First-principles data

1. InSn intermetallic [Pmmn, #59], (001) surface, 6.7 Å thin film: DFT-HSE06 (remark: doubtful) work function 4.33 eV
2. indium gallium telluride (In3Ga2Te5) [I4/mmm, #139], (110) surface, 6.1 Å thin film: v2-sregTM work function 4.45 eV
3. Mg6Pt2Ag intermetallic [P-3m1, #164], (10-11) surface, 14.4 Å thin film: DFT-r2SCAN work function 3.72 eV
4. Na2Fe2OSe2 [I4/mmm], (100) surface, 6.0 Å film: DFT-PBEsol work function 3.44 eV